Calculated properties

According to r2SCAN+rVV10, PdBa2Se [Cmcm, #63] has a principal component of the electric field gradient at the selenium site of -1.14 ×10²¹ V/m² and a ηQ(Se) of 0.49.